DFT results

PET-OMat-S (machine-learned potential) gives a neutral vanadium vacancy defect in Hf$_{3}$VAl$_{2}$C$_{2}$ in P3m1 (relative to the pure elements, supercell of 32 atoms) an E$_{form}$ of 3.95 eV. hybrid DFT (HSE06) predicts that Mn$_{4}$BeSn$_{7}$ in Imm2 (far configuration) (remark: doubtful) has a total spin moment per cell of 26.87 μ_B.